- Sn4AuPd2(10-11) slab [R-3m, #166], 7.5 Å thin film: HSE06 (remark: doubtful) WF 4.3 eV